{"compound": "SrLa2Hg3", "space_group": "P4/mmm", "method": "vdW-DF3-opt1", "electronic density of states near the Fermi level (within about 0.2 eV) [states/eV per atom]": 1.011}
{"compound": "InPrSe2", "space_group": "Amm2", "method": "SevenNet-0 (machine-learned potential)", "lowest optical-branch frequency at the BZ center (negative for an imaginary mode) [1/cm]": 47.04}
{"compound": "L12-ordered PtFe3", "system": "-1.2% (110) biaxial strain", "method": "MACE-MPA-0 (machine-learned potential)", "energy difference ΔE with respect to the unstrained lattice [meV/atom]": 3.227, "average in-plane stress (σ_xx + σ_yy)/2 (tensile > 0) [GPa]": -3.317}
{"compound": "ZnAu3", "space_group": "Cmmm", "system": "in the Au3Ag lattice", "method": "LDA", "remark": "doubtful", "average band velocity magnitude at E_F [10⁵ m/s]": 10.96}
{"compound": "Al6TaCu", "space_group": "P4/mmm", "method": "PET-MAD-S 1.6 (machine-learned potential)", "lowest optical-branch frequency at the BZ center (negative for an imaginary mode) [1/cm]": 57.70}
{"compound": "PbTi8Ge3", "space_group": "Imm2", "method": "r2SCAN", "remark": "without LO-TO splitting", "maximum zone-center phonon frequency (no LO-TO splitting) [1/cm]": 310}
{"compound": "CuPd2Ta", "space_group": "I4/mmm", "method": "PBEsol", "heat of formation [eV atom⁻¹]": -0.35}
{"compound": "InTi3N", "space_group": "Pmmm", "method": "HSE06", "electronic density of states near the Fermi level (within about 0.2 eV) [states/eV per atom]": 0.445}